Computed values

monoclinic HfO<sub>2</sub> (P2<sub>1</sub>/c), (Ba<sub>Hf</sub>–W<sub>Hf</sub>) defect complex by r2SCAN meta-GGA (remark: some electrons of Ba_Hf–W_Hf(-3) may be the host's own) => E<sub>b</sub> ((Ba<sub>Hf</sub>–W<sub>Hf</sub>)′′′ formed from Ba<sub>Hf</sub>′′ + W<sub>Hf</sub>′, > 0 is attractive) -0.24 eV